Crystal	System	Functional	Remark	Result
clean GaN(0001)-2×2 with Ga adatoms	reaction N2H4(g) → NH2* + NH2* (dissociative adsorption; NH2 goes to the Ga rest atom and NH2 to the Ga adatom) at an adatom and the nearest rest atom (bare Ga and bare Ga), 1.05 nm² cell	transition-state theory on rev-vdW-DF2//r²SCAN+rVV10	r2SCAN+rVV10 missed its lab check on barriers	log10 of the number of barrier crossings per second per free site from the gas at 1 Torr, 700 °C 4.6; log10 of the number of barrier crossings per second per free site from the gas at 1 Torr, 900 °C 4.2; log10 of the number of barrier crossings per second per free site from the gas at 1 Torr, 1100 °C 4.0; log10 of the rate coefficient in s⁻¹ for crossing the barrier out of the adsorbed state at 700 °C 8.2; log10 of the rate coefficient in s⁻¹ for crossing the barrier out of the adsorbed state at 900 °C 9.1; log10 of the rate coefficient in s⁻¹ for crossing the barrier out of the adsorbed state at 1100 °C 9.8
AlF$_3$ in amorphous form	ligand transfer F* + SiHCl(CH3)2 → Cl* + SiHF(CH3)2, which hands Cl to a top Al atom (originally bonded to 5 F), surface area of 1.39 nm² per cell	transition-state theory on rev-vdW-DF2//r²SCAN+rVV10	r2SCAN+rVV10 missed its lab check on barriers; a higher saddle may lie on the way; one site of one small amorphous model; the barrier may be largely the molecule's release from another site	common logarithm of the reaction frequency per free site in s⁻¹ at 150 °C, gas supplied at 1 Torr -3.9; common logarithm of the reaction frequency per free site in s⁻¹ at 250 °C, gas supplied at 1 Torr -3.1; common logarithm of the reaction frequency per free site in s⁻¹ at 350 °C, gas supplied at 1 Torr -2.5; log10 of the unimolecular rate constant in s⁻¹ at 150 °C, adsorbed state to transition state -2.7; log10 of the unimolecular rate constant in s⁻¹ at 250 °C, adsorbed state to transition state 0.1; log10 of the unimolecular rate constant in s⁻¹ at 350 °C, adsorbed state to transition state 2.1
α-cristobalite SiO2(101) with 4.9 single silanols per nm²	reaction O-Co(C5H5)* + H2O → O-Co(OH)* + CpH (co-reactant's ligand exchange; following O-H* + CoCp2 → O-Co(C5H5)* + CpH; the grafted Co is bonded to one O and one OH of the surface), 1.63 nm² cell	transition-state theory on ωB97M-V//r²SCAN+rVV10	r2SCAN+rVV10 missed its lab check on barriers; a spin crossing wasn't calculated; the products lie above the transition state; the reference surface isn't in its lowest form; the reference surface relaxed to a lower form	log10 of the number of barrier crossings per second per free site from the gas at 1 Torr, 100 °C -4.8; log10 of the number of barrier crossings per second per free site from the gas at 1 Torr, 200 °C -3.5; log10 of the number of barrier crossings per second per free site from the gas at 1 Torr, 300 °C -2.5; log10 of the number of barrier crossings per second per free site from the gas at 1 Torr, 400 °C -1.9
otherwise H-covered Si(001)-2×1, with one As atom just under the site	reaction SiHCl3(g) → SiHCl2* + Cl* (dissociative adsorption) at the two atoms of one dimer (bare Si and bare Si), 2.36 nm² cell	transition-state theory on r²SCAN+rVV10	this method missed its lab check on barriers	log10 of the number of barrier crossings per second per free site from the gas at 1 Torr, 400 °C 1.0; log10 of the number of barrier crossings per second per free site from the gas at 1 Torr, 600 °C 1.0; log10 of the number of barrier crossings per second per free site from the gas at 1 Torr, 800 °C 1.1; log10 of the number of barrier crossings per second per free site from the gas at 1 Torr, 1000 °C 1.1; log10 of the rate coefficient in s⁻¹ for crossing the barrier out of the adsorbed state at 400 °C 9.5; log10 of the rate coefficient in s⁻¹ for crossing the barrier out of the adsorbed state at 600 °C 9.9